Computed values

Calculations on the (100) surface of Sr2Ti2Bi2OF2 (I4/mmm) (6.1 Å film) with r2SCAN+SOC yield an E<sub>surf</sub> of 0.93 J m⁻².
With r2SCAN, we obtain for triclinic ScAg<sub>5</sub>O<sub>9</sub> (P1) (middle pair) a calculated widest DOS gap near the Fermi level E<sub>F</sub> of 0.476 eV and a calculated gap between the highest occupied and lowest unoccupied levels of 0.476 eV.
Calculations on tetragonal NaZn<sub>2</sub>GaO<sub>4</sub> (I-42m) with PBEsol yield a hole conductivity effective mass (directional harmonic mean) of 0.671 m_e, a G<sub>H</sub> of 34.65 GPa, a Young's modulus (Voigt–Reuss–Hill average) of 94.38 GPa, an elastic stiffness constant C<sub>11</sub> of 165.6 GPa, an elastic stiffness constant C<sub>12</sub> of 101.5 GPa and an elastic stiffness constant C<sub>13</sub> of 106.4 GPa.
Calculations on a (1 0 0) slab of orthorhombic TiSnSb (Fddd) (8.2 Å film) with HSE12 yield a N(E) within ~0.2 eV of E<sub>F</sub> of 0.419 states/eV per atom.
With HSE06, we obtain for a neutral S vacancy (site 3 of 3) in Hg3Zn5S3Se5 (P3m1) (48-atom cell) a mean outward relaxation of the nearest neighbours around the defect of -0.357 Å and a maximum displacement of a host atom from its unrelaxed position of 0.583 Å.
With HSE06, we obtain for a Ge dopant on an O site (Ge<sub>O</sub>) (site 4 of 5) in monoclinic indium vanadate (C2/m) (1 in 16) (remark: doubtful: two programs disagree under PBEsol) a max. atomic spin moment m<sub>s</sub> of 0.777 μB.
With rVV10, we obtain for a 2D form of monoclinic SbAsO<sub>3</sub> (P2<sub>1</sub>/c) (2 layers) a CBM depth below vacuum of 2.54 eV.
With HSE06, we obtain for a neutral Ca vacancy (next to 12 Al and 4 Ca) in BaCa3Al8 (P3m1) (36-atom cell, from the pure elements) (remark: doubtful: it includes the strain energy of another functional's geometry) a formation enthalpy of 2.03 eV.
Calculations on monoclinic Ag<sub>4</sub>Cu<sub>2</sub>Ni<sub>3</sub> (Cm) with PET-OMat-S (machine-learned potential) yield a bulk modulus B of 122 GPa.
With r2SCAN+SOC, we obtain for a Si dopant on an In site (Si<sub>In</sub>) in MAX-phase Zr<sub>2</sub>InN (1 in 8) a substitution energy E<sub>sub</sub> of 0.38 eV.
Calculations on monoclinic V<sub>5</sub>CrC<sub>4</sub> (Cm) with PBEsol yield an enthalpy of formation of -0.49 eV/atom.
With PBEsol+D3(BJ), we obtain for a Cd dopant on a Li site (Cd<sub>Li</sub>) in cubic lithia (Fm-3m) (3.85% Cd) a net spin magnetic moment per cell of 0.981 μB and a max. atomic spin moment m<sub>s</sub> of 0.128 μB.
Calculations on a Si dopant on an Al site (Si<sub>Al</sub>) (5-fold site) in orthorhombic CaZn<sub>2</sub>Al<sub>2</sub> (Cmme) (1 in 12) with HSE06 yield a substitution energy E<sub>sub</sub> of -0.34 eV.
Calculations on a vanadium dopant on a Bi site in rhombohedral bismuth triselenide (R-3m) (1 in 14) with HISS yield a net spin magnetic moment per cell of 2 μB and a max. atomic spin moment m<sub>s</sub> of 2.039 μB.
With LDA, we obtain for rhombohedral Fr<sub>3</sub>Cu<sub>3</sub>As<sub>2</sub> (R-3m) a calculated widest DOS gap near the Fermi level E<sub>F</sub> of 0.972 eV and a calculated gap between the highest occupied and lowest unoccupied levels of 0.972 eV.
Calculations on a 2D form of orthorhombic GeSbTe (Pnna) (2 layers) with HISS yield a CBM depth below vacuum of 3.81 eV.
Calculations on a (11-20) slab of rhombohedral CuIrS<sub>2</sub> (R-3m) (14.3 Å film) with optB86b-vdW yield a calculated VBM–CBM gap of 0.19 eV.
With PBEsol, we obtain for a N dopant on an O site (N<sub>O</sub>) (next to 2 Ru) in orthorhombic RuWO<sub>5</sub> (Pmma) (1 in 20) a substitution energy E<sub>sub</sub> of 2.52 eV.
With r2SCAN, we obtain for orthorhombic Fe<sub>3</sub>Ru<sub>5</sub>Co<sub>2</sub>Ni<sub>4</sub> (Amm2) (remark: doubtful: the cell and its end members may not have kept one structure) an energy of mixing ΔE<sub>mix</sub> (reference states: Fe<sub>4</sub>CoNi<sub>2</sub> and Ru<sub>4</sub>CoNi<sub>2</sub>, both in space group Fmm2) of 61.96 meV per atom.
With LDA, we obtain for cristobalite-like germanium diselenide (I-42d) a calculated widest DOS gap near the Fermi level E<sub>F</sub> of 1.274 eV and a calculated gap between the highest occupied and lowest unoccupied levels of 1.274 eV. In the lab, GeSe2 (amorphous) shows an optical gap of 2.1 eV (298 K).
With HISS, we obtain for monoclinic Ba<sub>2</sub>Pt<sub>3</sub> (C2/c) a N(E) within ~0.4 eV of E<sub>F</sub> of 0.243 states/eV per atom.
Calculations on a (0 0 1) slab of tetragonal Pt<sub>2</sub>Cu<sub>3</sub> (P4<sub>2</sub>/m) (7.6 Å film) with HISS yield a N(E) within ~0.2 eV of E<sub>F</sub> of 0.287 states/eV per atom.
Calculations on a (0 0 1) slab of tetragonal TiCuSb (I4/mmm) (6.7 Å film) with vdW-DF2 yield a calculated VBM–CBM gap of 0.00 eV.
Calculations on K3NaAg2SbBi (Pm) with PBEsol yield an average distance d<sub>avg</sub> from Na to the 15 nearest atoms of 3.818 Å and an average distance d<sub>avg</sub> from K to the 15 nearest atoms of 3.821 Å.
With HISS, we obtain for the (010) surface of CsRbTlBi (Imm2) (9.4 Å film) a CBM depth below vacuum of 2.13 eV.
Calculations on monoclinic NbMoAs<sub>4</sub> (P2/m) with revTPSS (remark: doubtful: it includes the strain energy of another functional's geometry) yield an enthalpy of formation of -0.46 eV/atom.
Calculations on the (11-20) surface of Pt2CuZn (R-3m) (4.1 Å film) with PBEsol yield a N(E) within ~0.2 eV of E<sub>F</sub> of 0.966 states/eV per atom.
With r2SCAN, we obtain for a Sn dopant on a Sb site (Sn<sub>Sb</sub>) in cubic RbKNaSb (F-43m) (1 in 8) a substitution energy E<sub>sub</sub> of 1.94 eV.
With mBEEF, we obtain for a Sn dopant on an Al site (Sn<sub>Al</sub>) (4-fold site) in orthorhombic SrAg<sub>2</sub>Al<sub>2</sub> (Cmme) (1 in 12) a N(E) within ~0.4 eV of E<sub>F</sub> of 0.451 states/eV per atom.
With r2SCAN, we obtain for a (1 1 0) slab of tetragonal Fe<sub>5</sub>CoNi<sub>4</sub> (P4/m) (7.9 Å film) an E<sub>surf</sub> of 2.65 J m⁻².
With SevenNet-l3i5 (machine-learned potential), we obtain for orthorhombic CsK<sub>2</sub>CdF<sub>5</sub> (Immm) a G<sub>H</sub> of 14.67 GPa, a Young's modulus (Voigt–Reuss–Hill average) of 38.15 GPa, a ν<sub>VRH</sub> of 0.301, a polycrystalline longitudinal sound velocity of 3.708 km s⁻¹, a S-wave velocity of the polycrystalline material of 1.980 km s⁻¹ and a θ<sub>D</sub> from the mean sound velocity of 240.1 K.
With r2SCAN, we obtain for hexagonal Sc<sub>6</sub>IrTeSe (P-62c) an enthalpy of formation of -0.98 eV/atom.